Within rev-vdW-DF2, the reaction SiF* → F* + Si* on Ir(100) is found to have a F-Si bond length in the transition state (breaking bond) of 2.64 angstrom, a ν‡ (magnitude of the imaginary frequency, fixed slab) of 72 cm^-1, a net Bader charge of the adsorbate at the transition state of 0.35 e and a ZPE difference between transition state and initial state of -0.04 eV.